{"compound": "ZnAt2", "space_group": "P-3m1", "method": "DFT-LDA", "CBM effective mass [m_0]": 0.30}